First-principles data

We ran r2SCAN on HSE06 geometries on H in an interstitial position adjacent to H in an interstitial position (H_i–H_i) in baddeleyite (ZrO2) (charge +1, spin 1/2, about C1 symmetry, nucleus: Zr with 7 O at 2.07 to 2.27 Å, 3.25 Å from the atom with the most spin) (remark: hardly checked against measurements for such a metal; this charge is never the stable one; the orbital term is left out, and may be large; the isotropic part lacks core polarization; in a test radical the isotropic part was over 25% off the all-electron value) and found that its Zr-91 spin-dipolar hyperfine constant A_dip (A∥ = A_iso + 2A_dip) is -5.15 MHz.
When H in an interstitial position adjacent to H in an interstitial position (H_i–H_i) in ordered Hf0.5Zr0.5O2 (space group Pc, No. 7) (polar orthorhombic phase, Hf and Zr in alternate (001) planes, charge -1, spin 1/2, about C1 symmetry, nucleus: Zr with 1 H at 2.10 Å and 7 O at 2.10 to 2.37 Å, with the most spin) is calculated with PBEsol on HSE06 geometries (remark: hardly checked against measurements for such a metal; this charge is never the stable one; the orbital term is left out, and may be large; the isotropic part lacks core polarization), the Zr-91 spin-dipolar hyperfine constant A_dip (A∥ = A_iso + 2A_dip) is -8.27 MHz.